According to r2SCAN meta-GGA, an In atom (bonded to 5 O; to 6 O without the defect; 2.12 Å from the defect) at an O vacancy (charge +2; the missing O was bonded to 1 In, 1 Ga and 1 Zn; nearest metals Zn at 1.7 Å, In at 2.1 Å, Ga at 2.9 Å, Zn at 3.2 Å and Zn at 3.5 Å) in amorphous InGaZnO4 generated with a cooling rate of 270 K/ps (remark: such values missed their lab check, which had only other elements; a learned potential made the glass; includes a lasting rearrangement of the glass) has a ¹¹⁵In nuclear quadrupole coupling constant (C_Q) of 170 MHz and an electric field gradient asymmetry parameter of 0.47.